Simulation summary

- germanium-IV, at 2.5 GPa: GFN1-xTB (tight binding) density of states within about 0.2 eV of the Fermi energy 0.177 states/eV per atom, enthalpy relative to the R-3 phase -14.26 meV atom⁻¹
- Mn2Te3 [R-3c, rhombohedral], +1.6% biaxial strain in the (0001) plane: PBEsol density of states within about 0.2 eV of the Fermi energy 0.734 states/eV per atom, maximum spin magnetic moment on a single atom 2.903 μB, strain energy 2.455 meV atom⁻¹, mean in-plane stress σ_∥ (positive = tensile) 1.139 GPa
- CrCuSeTe [P3m1], +1.6% uniaxial strain along [0001]: PBE density of states within about 0.2 eV of the Fermi energy 0.231 states/eV per atom, mean magnitude of the group velocity on the Fermi surface 3.134 10⁵ m/s, spin polarization near E_F 70.91 %, maximum spin magnetic moment on a single atom 2.837 μB
- PbGeO2Te [I4mm, tetragonal], on the lattice of PbSnO2Te: PBEsol density of states within about 0.2 eV of the Fermi energy 0.545 states/eV per atom
- MoSnSe4 [P2/m, monoclinic]: PBE density of states within about 0.2 eV of the Fermi energy 0.540 states/eV per atom
- Pb2Pd2Yb [I4/mmm, tetragonal], at 4.5 GPa: PW91 (remark: doubtful: the average over energy may be far from the value at the Fermi level itself, and can even change the other way) density of states within about 0.2 eV of the Fermi energy 1.055 states/eV per atom
- CuAl [Pm-3m, cubic]: PBE density of states within about 0.2 eV of the Fermi energy 0.323 states/eV per atom, mean magnitude of the group velocity on the Fermi surface 8.847 10⁵ m/s
- SnZr3 [Fm-3m, cubic]: PBE density of states within about 0.2 eV of the Fermi energy 1.528 states/eV per atom, mean magnitude of the group velocity on the Fermi surface 2.217 10⁵ m/s
- CoPtO2 [R-3m, rhombohedral]: PBEsol density of states within about 0.2 eV of the Fermi energy 0.163 states/eV per atom
- Si4C3Ge [R3m]: rev-vdW-DF2 density of states within about 0.2 eV of the Fermi energy 0.242 states/eV per atom
- HfZr [P-6m2], +3% biaxial strain in the (0001) plane, other dimensions held: PBEsol density of states within about 0.2 eV of the Fermi energy 0.913 states/eV per atom, strain energy 27.73 meV atom⁻¹, mean in-plane stress σ_∥ (positive = tensile) 6.345 GPa
- B2 nickel monoaluminide [Pm-3m, cubic], on the lattice of NiMn: r²SCAN density of states within about 0.2 eV of the Fermi energy 0.421 states/eV per atom, mean magnitude of the group velocity on the Fermi surface 7.378 10⁵ m/s, maximum spin magnetic moment on a single atom 0.000 μB
- AgW3Ta [Cm, monoclinic], at 2.5 GPa: SCAN density of states within about 0.2 eV of the Fermi energy 0.606 states/eV per atom
- MoW2Ta2N5 [P3m1, trigonal], +2.4% biaxial strain in the (0001) plane: PBEsol (remark: doubtful: the k-mesh, or the interpolation on it, may be too coarse) density of states within about 0.2 eV of the Fermi energy 0.413 states/eV per atom
- KBaFe4As4 [C2/m]: RPBE density of states within about 0.2 eV of the Fermi energy 0.724 states/eV per atom, spin polarization near E_F -20.19 %, maximum spin magnetic moment on a single atom 1.402 μB
- cubic zirconium mononitride: PBE+SOC density of states within about 0.2 eV of the Fermi energy 0.339 states/eV per atom, mean magnitude of the group velocity on the Fermi surface 9.983 10⁵ m/s
- Pd2Ag [Cmcm], at 8 GPa: PBEsol density of states within about 0.2 eV of the Fermi energy 0.889 states/eV per atom
- Zn2FePd [P4/mmm, tetragonal], on the lattice of PdPtZn2: r²SCAN density of states within about 0.2 eV of the Fermi energy 0.527 states/eV per atom, mean magnitude of the group velocity on the Fermi surface 4.736 10⁵ m/s, spin polarization near E_F -36.88 %, maximum spin magnetic moment on a single atom 3.034 μB
- ReZrS3Te [P3m1, trigonal], +2.4% biaxial strain in the (0001) plane: optB88-vdW density of states within about 0.2 eV of the Fermi energy 0.734 states/eV per atom
- ordered In0.75Ga0.25 [Cmmm, orthorhombic], at 4 GPa: PBEsol density of states within about 0.2 eV of the Fermi energy 0.414 states/eV per atom
- IrTiSi2 [Pmn21, orthorhombic]: revPBE density of states within about 0.2 eV of the Fermi energy 0.532 states/eV per atom
- CdSn2Te3 [P-3m1, trigonal], on the lattice of Sn2GeTe3: PBE (remark: doubtful) density of states within about 0.2 eV of the Fermi energy 0.113 states/eV per atom
- NiAl2Co [Cm, monoclinic]: PBEsol density of states within about 0.2 eV of the Fermi energy 0.522 states/eV per atom, mean magnitude of the group velocity on the Fermi surface 3.273 10⁵ m/s
- PdCo2Fe [P4mm, tetragonal], +3.6% biaxial strain in the (110) plane, other dimensions held: PW91 density of states within about 0.2 eV of the Fermi energy 0.928 states/eV per atom, mean magnitude of the group velocity on the Fermi surface 3.186 10⁵ m/s, spin polarization near E_F -64.95 %, maximum spin magnetic moment on a single atom 2.926 μB